triclinic Cu₄HfW₃O₁₆ in #1 / r2SCAN (remark: the magnetic order is undecided) / largest atomic moment 0.96 μB / magnetisation 0.00 T / lead of parallel spins over the best other order -5.1 meV per magnetic atom
MnV3O7 in Pnma / r2SCAN+U / largest atomic moment 4.17 μB / magnetisation 0.69 T / lead of parallel spins over the best other order 3 meV per magnetic atom
tetragonal CrPt₅Si in #123 / r2SCAN / largest atomic moment 3.13 μB / magnetisation 0.32 T / size of the spin polarisation at Fermi level 61 % / lead of parallel spins over the best other order 13 meV per magnetic atom
orthorhombic Y₂GaTe in #63 / r2SCAN+rVV10 / largest atomic moment 0.04 μB / magnetisation 0.02 T / size of the spin polarisation at Fermi level 6 %
cubic Mn₄Ir₇Si₆ in #229 / r2SCAN / largest atomic moment 4.01 μB / magnetisation 0.00 T / size of the spin polarisation at Fermi level 0.00 % / lead of parallel spins over the best other order -31 meV per magnetic atom
trigonal Ca₇Mn₁₆ZnAs₁₆ in #156 / r2SCAN / largest atomic moment 4.07 μB / magnetisation 0.00 T / lead of parallel spins over the best other order -314 meV per magnetic atom
rhombohedral CeScSb₂ in #166 / r2SCAN (remark: the magnetic order is undecided) / largest atomic moment 1.01 μB / magnetisation 0.00 T / size of the spin polarisation at Fermi level 0.00 %
rhombohedral Cu₇NiO₄ in #166 / r2SCAN / largest atomic moment 0.64 μB / magnetisation 0.08 T / lead of parallel spins over the best other order 1 meV per magnetic atom
monoclinic Y₁₂Ta₂WTcO₂₈ in #3 / r2SCAN / largest atomic moment 1.70 μB / magnetisation 0.00 T / lead of parallel spins over the best other order -3 meV per magnetic atom
tetragonal Ta₂CoAu in #129 / r2SCAN / largest atomic moment 1.60 μB / magnetisation 0.00 T / size of the spin polarisation at Fermi level 0.00 % / lead of parallel spins over the best other order -35 meV per magnetic atom
tetragonal Ti₂RuO₆ in #136 / r2SCAN+U / largest atomic moment 1.11 μB / magnetisation 0.00 T / lead of parallel spins over the best other order -13 meV per magnetic atom
AmSiO4 in I41/amd / r2SCAN (remark: the magnetic order is undecided) / largest atomic moment 4.65 μB / magnetisation 0.77 T / lead of parallel spins over the best other order 0.0 meV per magnetic atom